Computed values

compound, symmetry, theory, energy of formation [eV per atom]
Cu3In2Sn, Amm2, RPA@r²SCAN, 0.11